Computed values

With ωB97M-V//PBE0-D3(BJ), we obtain for the gas-phase reaction SiH2Br2 → SiBr2 + H2 (remark: this method missed its lab check on main-group barriers) an activation enthalpy of an individual reaction step at 298 K of 289.9 kJ mol⁻¹.
Calculations on the gas-phase reaction GaCl2(NHiPr) → GaCl2(NH2) + propene with PBE0-D3(BJ) (remark: not checked against measurements) yield a single-step barrier height in enthalpy at 298 K of 292.1 kJ mol⁻¹ and a single-step entropy of activation, ΔS‡, at 298 K and 1 bar of 6 J/(mol K).
Calculations on the gas-phase protolysis MoCl4 + HCOOH → Mo(HCOO)Cl3 + HCl with r2SCAN-D4//ωB97X-D3(BJ) (remark: the same calculation in ωB97M-V missed its lab check on activation energies) yield an enthalpy of activation at 298 K (triplet pathway, from separated reactants) of 17.7 kJ mol⁻¹.
With PW6B95-D3(BJ)//ωB97X-D3(BJ), we obtain for the gas-phase oxidative addition Rh(C2H4)(acac) + SiH2Cl2 → Rh(SiH2Cl)(C2H4)(acac)Cl (acac: acetylacetonate) (remark: the same calculation in ωB97M-V missed its lab check on activation energies) a singlet TS enthalpy relative to isolated reactants (T = 298 K) of -88.6 kJ mol⁻¹.
With CCSD(T)//ωB97X-D3(BJ), we obtain for the gas-phase reaction HCl + SiH(NH2)3 → H2 + SiCl(NH2)3 (second reactant: a molecular model of a hydride on nitride; surface modeled: silicon nitride) (remark: not checked against measurements) a singlet TS enthalpy relative to isolated reactants (T = 298 K) of 97.4 kJ mol⁻¹.
With PBE0-D3(BJ)//ωB97X-D3(BJ), we obtain for the gas-phase abstraction Ru(chd)(CO)3 + CH3 → Ru(cyclo[CH2CHCHCHCHCH])(CO)3 + CH4 (chd: 1,3-cyclohexadiene) (remark: the same calculation in ωB97M-V missed its lab check on activation energies) a ΔH‡(298 K) relative to separated reactants on the doublet surface of 17.1 kJ mol⁻¹.
With PBE0-D3(BJ), we obtain for the gas-phase reaction Sn(OiPr)4 + H2O → Sn(OH)(OiPr)3 + iPrOH (remark: not checked against measurements; the saddle lies below the separated products; the reactants first form a complex; the barrier from the reactants' complex may be much higher) a one-step barrier height in enthalpy at 298 K with respect to the free reactants of -10.1 kJ mol⁻¹ and an Eyring activation entropy of one step at 298 K and 1 bar, with separated reactants as reference of -142 J/(mol K).
Calculations on the gas-phase reaction between SnCl4 and SiF2 yielding the insertion product Sn(SiClF2)Cl3 with PW6B95-D3(BJ)//ωB97X-D3(BJ) (remark: the same calculation in ωB97M-V missed its lab check on activation energies) yield a singlet TS enthalpy relative to isolated reactants (T = 298 K) of 3.8 kJ mol⁻¹.
With r2SCAN-D4//PBE0-D3(BJ), we obtain for the gas-phase reaction GeEt4 + NH3 → GeEt3(NH2) + C2H6 (remark: not checked against measurements; the barrier from the reactants' complex may be much higher) a one-step barrier height in enthalpy at 298 K with respect to the free reactants of 217.2 kJ mol⁻¹.
Calculations on the gas-phase reaction GaH2(NHMe) → GaH + MeNH2 with r2SCAN-D4//PBE0-D3(BJ) (remark: not checked against measurements) yield a single-step barrier height in enthalpy at 298 K of 238.3 kJ mol⁻¹.
Calculations on the gas-phase reaction cyclo[CH2CHCHCH2CHCHCHCH] → cyclo[CHCHCHCHCHCHCHCH] + H2 with PBE0-D3(BJ) (remark: the same calculation in ωB97M-V missed its lab check on main-group barriers) yield an activation enthalpy of an individual reaction step at 298 K of 280.0 kJ mol⁻¹ and a single-step activation entropy at 298 K and 1 bar of 0 J/(mol K).
With ωB97M(2)//PBE0-D3(BJ), we obtain for the gas-phase reaction GeH4 + H2S → GeH3(SH) + H2 (remark: not checked against measurements; the barrier from the reactants' complex may be much higher) a one-step barrier height in enthalpy at 298 K with respect to the free reactants of 235.6 kJ mol⁻¹.